{"formula": "BaRhTeO6", "sg": "P312", "xc": "DFT-r2SCAN", "formation enthalpy [eV per atom]": -1.60}
{"formula": "Rb4K4Ag4As3P", "sg": "Cm", "xc": "DFT-HSE06", "formation enthalpy [eV per atom]": -0.41}